With r2SCAN + T-matrix, we obtain for a Sr dopant on a C site (Sr_C) in zincblende silicon carbide (q = +4) (remark: not checked against measurements; the defect's scattering is probably a little low; a weak resonance can come from the cell's size; rough, as an atom is too loosely held to be harmonic) a resonant phonon-scattering frequency of 1.4 THz.